Simulation summary

1. Pt2Ge (111) surface (#139): DFT-r2SCAN work function Φ 5.0 eV
2. Zr6AuIn (Pm-3), (111) surface: DFT-r2SCAN work function Φ 3.5 eV
3. V4Zn5 (110) surface (#139): DFT-r2SCAN work function Φ 4.2 eV
4. TiCr2AlC2 (10-12) surface (#194): DFT-r2SCAN work function Φ 4.0 eV